{"compound": "a-SiO₂ terminated by OH at an areal density of 4.1 nm⁻²", "system": "band of the antisymmetric C-H stretch of CH2 bonded to C and N (the lower in wavenumber of 2 such; one mode per cell) at the reacting site before the step (O)2Hf(NEtMe)2* + H2O → (O)2Hf(NEtMe)(OH)* + HNEtMe (earlier: Hf(NEtMe)4 binds at O-H and loses NEtMe as HNEtMe, then the grafted group loses NEtMe as HNEtMe to another O-H), cell area 1.5 nm²", "method": "rev-vdW-DF2", "remark": "one small patch, and a learned potential made the glass", "d_avg of the bonds involved in the stretching mode [Å]": 1.112}
{"compound": "bare Mo(110)", "system": "band of the B-Cl stretch of Cl bonded to B and Mo (mixed with the symmetric Mo-B stretch of B bonded to two Cl and three Mo; one mode per cell) at the reacting site after the step BCl3 → BCl2* + Cl*, 1.1 nm² cell", "method": "r2SCAN+rVV10", "remark": "the product may have lower forms", "d_avg of the bonds involved in the stretching mode [Å]": 1.849, "longitudinal interatomic force constant (Cartesian IFC) of the bond [eV/Å²]": 9.2, "contribution of the assigned motion to the band [%]": 54}
{"compound": "hydroxylated m-HfO₂(1̄11) with 2.3 terminal and 2.3 bridging OH groups per nm²", "system": "band of the C-C stretch of CH3 bonded to C (2 modes per cell) at the reacting site after the step O-H* + AlEt3 → O-AlEt2* + C2H6, cell area 1.3 nm²", "method": "rev-vdW-DF2", "remark": "the product may have lower forms", "d_avg of the bonds involved in the stretching mode [Å]": 1.538}
{"compound": "bare Ru(0001)", "system": "band of the symmetric C-H stretch of CH2 bonded to C and Ru (one mode per cell) at the reacting site after the step Pt(MeCp)Me3 → C9H15Pt* + H* (Pt(MeCp)Me3 dissociates at a C-H bond of the ring's methyl), 1.0 nm² cell", "method": "rev-vdW-DF2", "remark": "the product may have lower forms", "d_avg of the bonds involved in the stretching mode [Å]": 1.099}
{"compound": "clean p(2×2)-reconstructed Si(100) surface with asymmetric dimers", "system": "band of the C-C stretch of CH bonded to two C and Hf (mixed with the bend of CH bonded to two C and Hf; the higher in wavenumber of 2 such; 2 modes per cell) at the reacting site after the step HfCp(NMe2)3 → Hf(C5H5)(NMe2)2* + NMe2*, cell area 1.2 nm²", "method": "r2SCAN+rVV10", "remark": "the product may have lower forms", "d_avg of the bonds involved in the stretching mode [Å]": 1.417, "longitudinal interatomic force constant (Cartesian IFC) of the bond [eV/Å²]": 28.8, "contribution of the assigned motion to the band [%]": 80}
{"compound": "β-Si₃N₄(0001) surface terminated with 6.0 NH₂ and 6.0 NH per nm²", "system": "band of the Si-N stretch of NH2 bonded to Si (mixed with the motion of the slab's own bonds; rock of NH2 bonded to Si; 7 modes per cell) at the reacting site after the step N-MoF5* + N2H4 → N-MoF4(NHNH2)* + HF (earlier: MoF6 binds at N-H and loses F as HF; one surface proton had also moved), cell area 1.5 nm²", "method": "r2SCAN+rVV10", "remark": "the product may have lower forms", "d_avg of the bonds involved in the stretching mode [Å]": 1.712, "longitudinal interatomic force constant (Cartesian IFC) of the bond [eV/Å²]": 22.1, "contribution of the assigned motion to the band [%]": 66}
{"compound": "clean Si0.5Ge0.5(001)-2×1", "system": "band of the Si-H stretch of SiH bonded to two Ge and Si (one mode per cell) at the reacting site after the step BH3(g) → BH2* + H* (at the two atoms of one dimer (bare Si and bare Si)), 2.5 nm² cell", "method": "r2SCAN+rVV10", "remark": "the product may have lower forms", "d_avg of the bonds involved in the stretching mode [Å]": 1.499, "longitudinal interatomic force constant (Cartesian IFC) of the bond [eV/Å²]": 15.4}
{"compound": "bare Ir(111)", "system": "band of the C-C stretch of CH2 bonded to C and Ir (one mode per cell) at the reacting site after the step Ru(EtCp)2 → C14H17Ru* + H* (Ru(EtCp)2 dissociates at a C-H bond of an ethyl's CH3), 1.0 nm² cell", "method": "rev-vdW-DF2", "remark": "the product may have lower forms", "d_avg of the bonds involved in the stretching mode [Å]": 1.532}
{"compound": "a-InGaZnO₄ terminated by OH at an areal density of 6.9 nm⁻²", "system": "band of the O-H stretch of OH bonded to Ga (one mode per cell) at the reacting site before the step O-H* + O-Si(SiCl3)Cl2* → (O)2Si(SiCl3)Cl* + HCl (earlier: Si2Cl6 binds at O-H and loses Cl as HCl; SiCl3 = trichlorosilyl), cell area 1.2 nm²", "method": "r2SCAN+rVV10", "remark": "one small patch, and a learned potential made the glass", "d_avg of the bonds involved in the stretching mode [Å]": 0.963, "longitudinal interatomic force constant (Cartesian IFC) of the bond [eV/Å²]": 49.6}
{"compound": "hydroxyl-covered (0001) face of alpha-Al₂O₃ with 15.3 bridged OH groups/nm²", "system": "band of the C-C stretch of CH bonded to two C (mixed with the Si-C stretch of C bonded to two C and Si; bend of CH bonded to two C; the 3rd highest in wavenumber of 3 such; one mode per cell) at the reacting site after the step O-H* + SiPh(OMe)3 → O-SiPh(OMe)2* + MeOH, cell area 1.4 nm²", "method": "PBEsol", "remark": "the product may have lower forms", "d_avg of the bonds involved in the stretching mode [Å]": 1.402}
{"compound": "hydroxyl-covered monoclinic ZrO₂(001) with 7.5 bridged OH groups per nm²", "system": "band of the O-H stretch of hydrogen-bonded OH bonded to two Zr (3 modes per cell) at the reacting site before the step O-H* + MoO2Cl2 → O-MoO2Cl* + HCl, cell area 1.1 nm²", "method": "rev-vdW-DF2", "d_avg of the bonds involved in the stretching mode [Å]": 0.988}
{"compound": "pristine Al(111)", "system": "band of the antisymmetric Mo-C stretch of C bonded to Mo and O (3 modes per cell) at the reacting site after the step Mo(CO)6 → Mo(CO)5* + CO*, cell area 1.1 nm²", "method": "PBEsol", "remark": "the product may have lower forms", "d_avg of the bonds involved in the stretching mode [Å]": 2.040}
{"compound": "fluorinated wurtzite ZnO(10-10), with 11.9 F per nm²", "system": "band of the antisymmetric Zn-F stretch of F bonded to two Zn (mixed with the antisymmetric Zn-O stretch of O bonded to four Zn; antisymmetric Zn-F stretch of F bonded to three Zn; 9 modes per cell), cell area 1.3 nm²", "method": "r2SCAN+rVV10", "d_avg of the bonds involved in the stretching mode [Å]": 1.935, "longitudinal interatomic force constant (Cartesian IFC) of the bond [eV/Å²]": 7.1, "contribution of the assigned motion to the band [%]": 60}